Calculated properties

Calculations on WPt12 (space group Im-3) with MACE-MPA-0 (machine-learned potential) yield a lowest optical phonon frequency at Γ (imaginary shown as negative) of 61.54 cm^-1.
With GGA-PBEsol, we obtain for MgFeF4 (space group C2/c) a lowest optical phonon frequency at Γ (imaginary shown as negative) of 117.4 cm^-1.
Calculations on Mo2VO6 (space group P42/mnm) with GGA-PBEsol (remark: doubtful) yield a lowest optical phonon frequency at Γ (imaginary shown as negative) of 134.0 cm^-1.
Calculations on PtAgCu2 (space group R-3m) with GGA-PBEsol yield a lowest optical phonon frequency at Γ (imaginary shown as negative) of 36.18 cm^-1.
With GGA-PBEsol, we obtain for SrPd2Au4 (space group I4/mmm) a lowest optical phonon frequency at Γ (imaginary shown as negative) of 47.68 cm^-1.
Calculations on KAgF6 (space group R-3m) with GGA-PBEsol yield a lowest optical phonon frequency at Γ (imaginary shown as negative) of -46.97 cm^-1, an average ε∞ of 2.925 and a zero-frequency electronic refractive index (directional average) of 1.710.
With DFT-LDA, we obtain for Fe2Al (space group P-3m1) a lowest optical phonon frequency at Γ (imaginary shown as negative) of 199.8 cm^-1.
With GGA-PBEsol, we obtain for CaIr2SiGe (space group P4/nmm) a lowest optical phonon frequency at Γ (imaginary shown as negative) of 57.75 cm^-1.
With GGA-PBEsol, we obtain for Sc2ZrO (space group Cmmm) a lowest optical phonon frequency at Γ (imaginary shown as negative) of 162.3 cm^-1.
With PET-OMat-S (machine-learned potential), we obtain for Ag5Al6 (space group C2/m) a lowest optical phonon frequency at Γ (imaginary shown as negative) of 41.05 cm^-1.
With GGA-PBEsol, we obtain for Cs2Ga3 (space group I4/mmm) a lowest optical phonon frequency at Γ (imaginary shown as negative) of 24.25 cm^-1.
With r2SCAN meta-GGA, we obtain for GdAgSi (space group P-62m) a lowest optical phonon frequency at Γ (imaginary shown as negative) of 83.51 cm^-1.
With PET-OMat-S (machine-learned potential), we obtain for Ta2NbMo8 (space group C2/m) a lowest optical phonon frequency at Γ (imaginary shown as negative) of 105.1 cm^-1.
Calculations on LaAg5Zn7 (space group C2) with PET-OMAD-S (machine-learned potential) yield a lowest optical phonon frequency at Γ (imaginary shown as negative) of -32.74 cm^-1.
With GGA-PBEsol, we obtain for BaCu2Ga5 (space group Immm) a lowest optical phonon frequency at Γ (imaginary shown as negative) of 64.46 cm^-1.
With SevenNet-0 (machine-learned potential), we obtain for CaMg3Cu3 (space group P63/m) a lowest optical phonon frequency at Γ (imaginary shown as negative) of 35.79 cm^-1.
With SevenNet-l3i5 (machine-learned potential), we obtain for BaAsF (space group Cmcm) a lowest optical phonon frequency at Γ (imaginary shown as negative) of 26.75 cm^-1.
With GGA-PBEsol, we obtain for CuSbTe (space group Pnma) a lowest optical phonon frequency at Γ (imaginary shown as negative) of 29.53 cm^-1.
Calculations on La2Ni2Ga (space group Cmmm) with PET-OMat-S (machine-learned potential) yield a lowest optical phonon frequency at Γ (imaginary shown as negative) of 66.46 cm^-1.
Calculations on UAu2Al2 (space group Cmme) with SevenNet-0 (machine-learned potential) (remark: not the ground state) yield a lowest optical phonon frequency at Γ (imaginary shown as negative) of 37.32 cm^-1.
Calculations on MgZnSe2 (space group I-42d) with PET-OMat-S (machine-learned potential) yield a lowest optical phonon frequency at Γ (imaginary shown as negative) of 73.29 cm^-1.
With EAM (force field), we obtain for CoAgAl2 (space group P-3m1) (remark: doubtful: it relaxed to a cell whose proportions differ from the given one's by over 8%) a lowest optical phonon frequency at Γ (imaginary shown as negative) of 57.67 cm^-1.
Calculations on Hf2SnSSe5 (space group Cm) with rVV10 yield a lowest optical phonon frequency at Γ (imaginary shown as negative) of 36.13 cm^-1.
Calculations on Ti6AuAs2 (space group P-62m) with PET-MAD-S 1.6 (machine-learned potential) yield a lowest optical phonon frequency at Γ (imaginary shown as negative) of 101.1 cm^-1.